Simulation summary

Crystal, Space group, measured, Theory, Computed VBM–CBM gap [eV]
YWN3, R3c, -, HSE06, 2.51
Co₂O₉RuSr₃, C2, -, r2SCAN+U, 0.00
L10 NiPt, -, "Pt0.5Ni0.5 (alloy, disordered fcc, Fm-3m): band gap 0 eV (a metal, no gap)", r²SCAN, 0.00
c-zirconium(IV) nitride, -, band gap 1.6 eV (cubic (c-Zr3N4)), HSE06, 1.56
BaCaSn, Pnma, -, HSE06 with spin-orbit coupling, 0.57
Cr₃K₄O₁₂Sr, P3̄, -, HSE06, 4.59
Mn4Ir3Al, I-4m2, -, r²SCAN, 0.00
As₂₅Ga₂₇N₂, P1, -, HSE06, 0.85
YCo(BO3)2, C2/c, -, r2SCAN+U, 1.14
CoInO₃, Cmcm, -, HSE06, 2.32
BiPO4, C2/c, BiPO4 (phase not stated): band gap 3.7 eV, HSE06, 3.97
Co7Ni2Al, P2/m, -, r²SCAN, 0.00
Ga₂P₂Th₃, R3̄m, -, HSE06, 0.00
BiSbSr₄Te, I2₁2₁2₁, -, HSE06, 1.82
Y2Fe2C2H, Pmmm, -, r²SCAN, 0.00
AlSb (aluminum antimonide), -, band gap 1.6 eV (300 K), HSE06, 1.77